Ba3Al2Sn2, (100) film, about 11 Å thick, with Cd for the outermost Al by rev-vdW-DF2 → average DOS within approximately ±0.2 eV of the Fermi level 0.792 states/eV per atom
AuAg$_{2}$S$_{2}$ [#139], (101) face, film 3.6 angstroms in thickness by r2SCAN → average DOS within approximately ±0.2 eV of the Fermi level 0.284 states/eV per atom
IrGaAl$_{4}$ [#141], (010) face, film 4.2 angstroms in thickness by PBEsol → average DOS within approximately ±0.2 eV of the Fermi level 0.510 states/eV per atom
Ti$_{2}$Ir$_{3}$Sn$_{2}$ [#160], (11$\bar{2}$0) face, film 8.8 angstroms in thickness by BEEF-vdW → average DOS within approximately ±0.2 eV of the Fermi level 0.545 states/eV per atom
WNi$_{2}$ [#191], (10$\bar{1}$0) face, film 7.0 angstroms in thickness by PBEsol → average DOS within approximately ±0.2 eV of the Fermi level 1.012 states/eV per atom
NbNi [#123] by LDA → average DOS within approximately ±0.2 eV of the Fermi level 0.908 states/eV per atom, mean magnitude of the group velocity on the Fermi surface 4.484 10⁵ m/s
Cu$_{7}$Al$_{3}$ [#12], (110) face, film 14.3 angstroms in thickness by rMS-RPBEl → average DOS within approximately ±0.2 eV of the Fermi level 0.290 states/eV per atom
BaAu$_{2}$GaGe [#129], (100) face, film 4.6 angstroms in thickness by PBEsol (remark: doubtful) → average DOS within approximately ±0.2 eV of the Fermi level 0.504 states/eV per atom
Mg6MnGa2, (10-10) film, about 14 Å thick (on the ordered crystal's own axes) by r2SCAN (remark: not the ground state) → average DOS within approximately ±0.2 eV of the Fermi level 0.477 states/eV per atom, spin polarisation near the Fermi level -25.25 %, max. atomic spin moment m$_{s}$ 3.876 μB
Sc$_{3}$Sb$_{2}$Te, thin film exposing the (010) face, thickness ≈ 12 Å, indexed as {110} in the underlying cubic cell, As substituted for the outermost Sb by PBEsol → average DOS within approximately ±0.2 eV of the Fermi level 0.756 states/eV per atom
NiAgZn$_{4}$, thin film exposing the (100) face, thickness ≈ 13 Å, indexed as {001} in the underlying tetragonal cell, Cu substituted for the outermost Zn by HSE06 → average DOS within approximately ±0.2 eV of the Fermi level 0.284 states/eV per atom
HfTiGe4 [C2/m] by r2SCAN → average DOS within approximately ±0.2 eV of the Fermi level 0.483 states/eV per atom
Pt3Ni [R-3m], (11-20) surface, 4.1 Å film by PBEsol → average DOS within approximately ±0.2 eV of the Fermi level 1.822 states/eV per atom, spin polarisation near the Fermi level -54.22 %, max. atomic spin moment m$_{s}$ 0.979 μB
Ti$_{3}$GaC [#127] by mBEEF → average DOS within approximately ±0.2 eV of the Fermi level 0.582 states/eV per atom
TiCr$_{3}$Te$_{8}$ [#166], freestanding sheet, number of layers: 1 by r2SCAN+rVV10 → average DOS within approximately ±0.2 eV of the Fermi level 0.319 states/eV per atom, spin polarisation near the Fermi level 37.98 %, max. atomic spin moment m$_{s}$ 3.090 μB
Hf2Nb3C2N3 [C2/m], (100) surface, 13.8 Å film by PBEsol → average DOS within approximately ±0.2 eV of the Fermi level 0.487 states/eV per atom